Q: What does DFT-r2SCAN give for a sheet of Al2TeSe?
A: The theoretical smallest direct gap is 2.496 eV.